DFT results

Calculations on Ce₂N₂Cl₅ in Cmmm, no. 65 with DFT-PBEsol yield a heat of formation of -1.00 eV atom⁻¹.

Calculations on LaRuSn in P4/nmm, no. 129 with PET-MAD-S 1.6 (machine-learned potential) yield a heat of formation of -0.61 eV atom⁻¹.

Calculations on Ta₃PdAu₂ in P4/mmm, no. 123 with DFT-PBEsol yield an electronic density of states near the Fermi level (within about 0.2 eV) of 0.666 states/eV per atom, a G_VRH of 84.87 GPa, an isotropic Young's modulus in the Voigt–Reuss–Hill (VRH) scheme of 225.6 GPa, an elastic tensor component C11 of 354.5 GPa, an elastic tensor component C12 of 116.0 GPa and an elastic tensor component C13 of 178.8 GPa.

Calculations on C5FeO5 in C2/c (+2.4% biaxial strain in the (100) plane, other dimensions held) with HSE06+D3 yield a computed energy gap of 4.93 eV.

Calculations on Cd3MnS3Se in Amm2 with PBEsol+DMFT yield a largest persistent d-electron local moment in the paramagnet of 4.788 μB and a largest instantaneous d-shell magnetic moment of 4.811 μB.

With mBEEF, we obtain for Ca₄Zr₃O₁₀ in I4/mmm, no. 139 a heat of formation of -3.41 eV atom⁻¹.

Calculations on TiPt₂Al in P4/mmm, no. 123 (-1% isotropic strain within the (001) plane) with DFT-HSE06 yield a lowest q = 0 optical phonon frequency ν_opt (minus sign if imaginary) of 80.24 1/cm.

Calculations on CaInAlSe₄ in I4̄, no. 82 (+2% isotropic strain within the (100) plane) with DFT-PBEsol yield a cell volume per atom of 28.3 Å³ per atom.

Calculations on hexagonal GaTe in P63/mmc (at 2 GPa) with DFT (LDA) yield an electronic density of states near the Fermi level (within about 0.2 eV) of 0.024 states/eV per atom.

Calculations on TlInBiH in P3m1, no. 156 with DFT-r2SCAN yield a me* of 0.17 m_0.

Calculations on Sr₂Sn in Pnma, no. 62 with DFT-r2SCAN yield a me* of 0.22 m_0.

Calculations on TaNb2SiC4 in P3m1 (P3m1 order with 30% unlike pairs) with SevenNet-l3i5 (machine-learned potential) yield a heat of formation of 0.04 eV atom⁻¹.

With DFT-HSE06, we obtain for Al₂B₂PAs₃ in Cm, no. 8 a computed smallest valence-to-conduction band gap at the same k-point of 1.197 eV.

Calculations on LaCoPb₆ in P4/mmm, no. 123 with PET-OMat-S (machine-learned potential) yield an elastic tensor component C11 of 65.57 GPa, an elastic tensor component C12 of 46.71 GPa, an elastic tensor component C13 of 25.77 GPa, an elastic tensor component C33 of 79.75 GPa and an elastic tensor component C44 of -1.92 GPa.

With HSE12, we obtain for NbPdSi in Pnma (+2% biaxial strain in the (001) plane) an electronic density of states near the Fermi level (within about 0.4 eV) of 0.364 states/eV per atom, an energy difference ΔE with respect to the unstrained lattice of 11.83 meV per atom and a mean biaxial stress (tension positive) of 6.488 GPa.

With PET-MAD-S 1.6+D3(BJ) (machine-learned potential), we obtain for Hg₅ZnS₄Te₂ in P3m1, no. 156 a heat of formation of -0.30 eV atom⁻¹.

With DFT-PBEsol, we obtain for wurtz-stannite Cu₂CdSiS₄ (at 7.5 GPa) a median energy of optical excitations of 5.353 eV.

Calculations on NaAg2ScCl6 in R3 with DFT (LDA) yield a hole eff. mass (directional harmonic avg.) of 2.243 m_0.

With TASK, we obtain for PbSnS2 in Amm2 (+2% biaxial strain in the (001) plane, other dimensions held) a hole eff. mass (directional harmonic avg.) of 0.264 m_0.

With DFT-r2SCAN, we obtain for SnNb2O6 in C2/c a strong-absorption onset (α = 10 μm⁻¹) of 2.518 eV, a 589 nm reflectivity of 24.61 %, an index of refraction at 589 nm of 2.961, an index of refraction at 193 nm of 1.942 and an extinction coefficient at 193 nm of 1.615.

With LAK, we obtain for Sc₂MnC₂ in C2/m, no. 12 (remark: doubtful: it includes the strain energy of another functional's geometry) a heat of formation of -0.30 eV atom⁻¹.

Calculations on Ba2FeO5 in I4mm (spins parallel) with DFT-HSE06 yield a computed energy gap of 0.00 eV.

With r2SCAN+D3(BJ), we obtain for As₈S₉ in R3̄m, no. 166 a D_calc of 4.202 g/cc, a mean nearest-neighbour (NN) spacing of 2.514 Å, a cell parameter a of 3.603 Å, a cell parameter along the c axis of 93.65 Å and a mean radius of the first coordination shell around the arsenic site of 2.562 Å. Measurements on As8S9 (alacranite, P2/c) find a density of 3.43 g/cm³ (directly measured).

With DFT-r2SCAN, we obtain for YAs in Pm3̄m, no. 221 (with the lattice vectors of YSb) a mean nearest-neighbour (NN) spacing of 3.293 Å and a mean distance between the arsenic site and the 8 closest atoms of 3.293 Å.

Calculations on C₆H₅FN₂ in P1̄, no. 2 (at 3 GPa) with r2SCANh yield a computed energy gap of 4.23 eV.

Calculations on V4ZnC2As in P-6m2 (-0.75% uniaxial strain along [11-20]) with HSE12s yield a cell volume per atom of 11.5 Å³ per atom.

With sX-LDA, we obtain for Cu₂B₂S₃Se in Pc, no. 7 (+3% strain applied along the [100] axis) a strong-absorption onset (α = 10 μm⁻¹) of 3.614 eV, a 589 nm reflectivity of 23.73 %, an index of refraction at 589 nm of 2.899, an extinction coefficient at 589 nm of 0.000, an index of refraction at 193 nm of 2.075 and an extinction coefficient at 193 nm of 1.377.

With TM, we obtain for LaMnNP in P4/nmm, no. 129 (treated as non-magnetic) (remark: doubtful: it includes the strain energy of another functional's geometry) an E − EFM (FM-initialized reference) of 166.7 meV per Mn atom.

Calculations on MnAg₂Ga in P4/mmm, no. 123 with PBEsol+DMFT yield a largest persistent d-electron local moment in the paramagnet of 3.497 μB and a largest instantaneous d-shell magnetic moment of 3.632 μB.

With PET-OMat-S (machine-learned potential), we obtain for Hg₃Sn₂Se₅ in I4/mmm, no. 139 a G_VRH of 18.04 GPa, an isotropic Young's modulus in the Voigt–Reuss–Hill (VRH) scheme of 48.39 GPa, an elastic tensor component C11 of 73.32 GPa, an elastic tensor component C12 of 40.58 GPa, an elastic tensor component C13 of 38.32 GPa and an elastic tensor component C33 of 76.18 GPa.

Calculations on BaSrAl₄S₈ in C222, no. 21 (-2% isotropic strain within the (100) plane) with DFT-HSE06 yield a computed smallest valence-to-conduction band gap at the same k-point of 4.851 eV, an energy difference ΔE with respect to the unstrained lattice of 4.719 meV per atom and a mean biaxial stress (tension positive) of -1.534 GPa.

Calculations on Zr₂WGe₂ in P4/mbm, no. 127 with DFT-PBEsol yield a heat of formation of -0.67 eV atom⁻¹.